Calculated properties

Task: estimate the r²SCAN result for monoclinic NaOs₂O₆ (P2₁/m, No. 11).
Answer: formation energy -1.26 eV/atom

Q: What does HSEsol give for hexagonal LiBaP (P6̄m2, No. 187)?
A: The formation energy is -1.02 eV/atom.

Task: estimate the r²SCAN result for orthorhombic CaBe₂AsP (Pnma, No. 62).
Answer: formation energy -0.76 eV/atom

Task: estimate the r²SCAN result for NaAlGe2O6 (P-4).
Answer: formation energy -2.20 eV/atom